According to PBEsol, an ordered Hg0.25Zn0.75Se(11-20) slab [P3m1, trigonal] (8.1 Å film) has an E_vac − E_CBM of 4.14 eV. According to r2SCAN, Cu3SbSe4 [I-42m, tetragonal] has a density of states within about 0.4 eV of the Fermi energy of 0.335 states/eV per atom. At the vdW-DF3-opt2 level, Ti6TaMoCu4 [I4/mmm] (remark: doubtful: the cell and its end members may not have kept one structure) shows a mixing enthalpy with respect to P4/mmm Ti3MoCu2 and P4/mmm Ti3TaCu2 of 22.11 meV atom⁻¹. According to r2SCAN, the neutral V_Br defect (site 2 of 2) in Rb4AuBr3 (rubidium gold bromide) [Cmmm, orthorhombic] (32-atom cell) has a cell spin magnetic moment of 1 Bohr magnetons and a maximum local spin moment of 0.020 Bohr magnetons. According to N12, the V-Cu-Ni compound V4CuNi3 [Fmm2, orthorhombic] (remark: doubtful: it includes the strain energy of another functional's geometry) has a ΔHf of -0.03 eV atom⁻¹. At the r2SCAN level, the Bi_Nb defect (site 1 of 2) in ordered Ta0.25Nb0.75N [Imm2, orthorhombic] (16.7% Bi) shows a density of states within about 0.4 eV of the Fermi energy of 0.175 states/eV per atom. At the HSE03 level, a (101) thin film of manganese(II) nitride (about 11 Å thick, with Fe for the outermost Mn) shows a maximum local spin moment of 3.513 Bohr magnetons. According to PBEsol+D3(BJ), a neutral In-on-As antisite (site 3 of 5) in In7AlAs5Sb3 [Pm] (32-atom cell) (remark: doubtful) has a cell spin magnetic moment of 0.295 Bohr magnetons and a maximum local spin moment of 0.074 Bohr magnetons. At the r2SCAN level, lithium azide [C2/m, monoclinic] shows an effective mass of electrons of 1.38 m_0. At the WC level, a calcium peroxide(010) slab [C2/c, monoclinic] (8.9 Å film) shows an E_surf of 1.50 J/m^2. According to PBEsol, Li4Mg4BiAs3 (lithium magnesium bismuth arsenide) [P-43m, cubic] has a bulk modulus B of 44 GPa. According to SG4, a calcium orthostannate(100) slab [Pbam, orthorhombic] (5.7 Å film) (remark: doubtful: it includes the strain energy of another functional's geometry) has an E_surf of 1.57 J/m^2. According to r2SCAN+D3(BJ), the neutral V_Zn defect in Pt-Zn compound PtZn3 [Pm-3m, cubic] (32-atom cell) has a density of states within about 0.4 eV of the Fermi energy of 0.292 states/eV per atom. At the r2SCAN level, the (100) surface plane of BaI4 (barium iodide) [P-1, triclinic] (5.7 Å film) shows a calculated minimum vertical band gap of 1.983 eV. At the BEEF-vdW level, the Ga_Al defect (site 2 of 3) in Fe-Al compound FeAl6 [Cmcm, orthorhombic] (1 in 24) shows a density of states within about 0.4 eV of the Fermi energy of 0.342 states/eV per atom. According to r2SCAN+SOC, a neutral Ge-on-Rh antisite (5-fold site) in Rh5Ge7 [I4mm] (36-atom cell) has a density of states within about 0.4 eV of the Fermi energy of 0.340 states/eV per atom.